We ran HSE06+D3 on Hf3ZrS8 (R-3m) (+3.6% uniaxial strain along [1-100]) and found that its lattice constant a is 7.446 Å, its lattice constant c is 18.27 Å, its density is 5.124 g/cm³, its mean distance to the nearest neighbour is 2.536 Å, its shortest distance from S to its first shell of neighbours is 2.533 Å and its longest distance from S to its first shell of neighbours is 2.590 Å.
We ran PBEsol on Pd9NiSn2 (P4/mmm, tetragonal) and found that its volume is 15 Å³ per atom.
When FeCoMnNi (P2/m, monoclinic) is calculated with LDA (remark: not the ground state), the density of states within about 0.2 eV of the Fermi level is 1.516 states/eV per atom, the mean Fermi velocity is 2.175 10⁵ m/s, the spin polarisation near the Fermi level is 32.64 % and the largest spin moment on one atom is 1.665 μB.
When YFe3Ni2 (P6/mmm, hexagonal) is calculated with PET-OMat-S (machine-learned potential), the bulk modulus is 99 GPa.